Calculations on LiMgAlH$_{6}$ in P321, No. 150 with DFT (r2SCAN) yield a m$_{e}$* in the ab plane of 0.56 m_e and an electron effective mass along [001] of 0.28 m_e. Calculations on LiYBe$_{2}$H$_{8}$ in P-3m1, No. 164 with DFT (r2SCAN) yield a m$_{e}$* in the ab plane of 0.51 m_e and an electron effective mass along [001] of 3.7 m_e.